Computed values

Crystal; Space group; System; Theory; Remark; Ea for diffusion at constant cv [eV]
Ni2Al3 intermetallic; P-3m1, No. 164; vacancy-mediated migration of Ga, substituting for Ni, as a complex with a vacant Ni site; PBEsol on r²SCAN geometries; "the same calculation in r2SCAN missed its lab check; the whole cell distorts, so it may depend on the cell's size; an upper bound"; 2.56
RuTi intermetallic; Pm-3m, No. 221; vacancy-mediated migration of Sn, substituting for Ti, as a complex with a vacant Ti site; RPBE on r²SCAN geometries; "the same calculation in r2SCAN missed its lab check; an upper bound"; 2.39